HSE06 hybrid DFT run on FrAsH (C2/m) (remark: doubtful: it includes the strain energy of another functional's geometry) finished: ΔH_f = -0.30 eV atom⁻¹
PET-OMat-S (machine-learned potential) run on monoclinic Sn₅BiSe₆ (C2/m, No. 12) finished: Voigt–Reuss–Hill shear modulus = 14.69 GPa, Young's modulus E in the Hill approximation = 39.85 GPa, ν (Hill average) = 0.356, speed of sound (longitudinal, polycrystalline) = 3.238 km/s, S-wave velocity of the polycrystalline material = 1.530 km/s, Debye temperature derived from elastic moduli = 168.5 K
MACE-MPA-0 (machine-learned potential) run on tetragonal BaCrS₂ (P4/nmm, No. 129), aluminum substituting for chromium, 1 in 8 finished: substitutional energy = -0.63 eV
r2SCAN meta-GGA run on orthorhombic PdPt₄Ag₃ (Amm2, No. 38) finished: calculated bandgap energy = 0.00 eV
HSEsol+SOC run on Y₂PtSi, (001) film, about 7 Å thick (on the ordered crystal's own axes), with La for the outermost Y finished: calculated bandgap energy = 0.00 eV
HSE06 hybrid DFT run on monoclinic CuAlSeTe (Cc, No. 9) finished: minimum atomic pair distance r_min = 2.419 Å
DFT (PBEsol) run on tetragonal CaGe₃ (I4/mmm, No. 139), (101) surface plane, 12.6 Å film finished: E_surf = 0.73 J/m2
HSE06 hybrid DFT run on tetragonal Ti₂Ni₂Al (P4/mbm, No. 127) finished: calculated bandgap energy = 0.00 eV
DFT (PBEsol) run on vacancy-ordered double perovskite cesium hexabromostannate (remark: doubtful) finished: orientationally averaged electronic relative permittivity ε_r,∞ = 3.640, directionally averaged long-wavelength refractive index = 1.908
DFT-LDA run on monoclinic MnFe₂Pt₈ (C2/m, No. 12), (100) surface plane, 13.3 Å film finished: electronic DOS in a window of about ±0.2 eV centered on the Fermi energy = 1.046 states/eV per atom, spin polarization around the Fermi energy = -12.96 %, largest on-site spin moment = 3.624 μ_B
r2SCAN meta-GGA run on orthorhombic nickel germanide, (010) surface plane, 3.4 Å film finished: average nearest-neighbour interatomic distance = 2.346 Å, extent of the slab's atomic coordinates along the surface normal = 2.549 Å, minimum atomic pair distance r_min = 2.346 Å
rMGGAC run on 2H-niobium diselenide (P6₃/mmc, No. 194), chlorine substituting for selenium, 1 in 16 (remark: doubtful: the cells may differ in a second way, such as a distortion that only some of them made, so their differences needn't come from the stated change) finished: electronic DOS in a window of about ±0.4 eV centered on the Fermi energy = 0.564 states/eV per atom
SOGGA run on Nb6MnAl (Pm-3), Cr substituting for Mn, 1 in 4 finished: electronic DOS in a window of about ±0.4 eV centered on the Fermi energy = 0.796 states/eV per atom
HSE06 hybrid DFT run on trigonal CsVS₂O₈ (P3̄, No. 147), neutral hydrogen interstitial defect, 36-atom cell finished: calculated gap between the highest occupied and lowest unoccupied levels = 0.172 eV, total spin magnetic moment of the cell = 7 μ_B, largest on-site spin moment = 2.056 μ_B
r2SCAN meta-GGA run on tetragonal TiNbO₄ (I4₁md, No. 109) finished: ΔH_f = -3.04 eV atom⁻¹
HSE03 run on monoclinic La₃NTeSe (P2₁/m, No. 11), (110) surface plane, 7.6 Å film finished: electronic DOS in a window of about ±0.2 eV centered on the Fermi energy = 0.368 states/eV per atom